Calculated properties

PtAl<sub>2</sub> [Fm-3m], Pt randomly substituted for Al, 5.8 defects per 100 lattice sites, i.e. 9% of the Al sublattice / DFT (PBEsol) / g(E<sub>F</sub>), electronic density of states per atom at the Fermi level 0.42 states/(eV atom)
RhSi [Pnma], Cl randomly substituted for Si, 6.0 defects per 100 lattice sites, i.e. 12% of the Si sublattice / r2SCAN on PBEsol geometries (remark: a cell changed shape, which a film might not allow) / g(E<sub>F</sub>), electronic density of states per atom at the Fermi level 0.29 states/(eV atom)
Co<sub>2</sub>Si [Pnma], chemical (antisite) disorder, long-range order parameter S = 0.91 (S = 1 fully ordered, S = 0 fully random), ferromagnetic starting moments / r2SCAN on PBEsol geometries (remark: any ferromagnetism of this host is weak, and may not be real; this functional tends to overestimate metals' moments) / g(E<sub>F</sub>), electronic density of states per atom at the Fermi level 0.50 states/(eV atom) / ΔE per atom with respect to the ideal crystal 0.042 eV per atom
Ir [Fm-3m], Ti randomly substituted for Ir, 2.9 for every 100 atomic sites of the perfect crystal / LDA on PBEsol geometries / g(E<sub>F</sub>), electronic density of states per atom at the Fermi level 0.87 states/(eV atom)